| Formula | Symmetry | Method | V/N [Å^3/atom] |
|---|---|---|---|
| TaW2N3 | No. 123 | WC | 12 |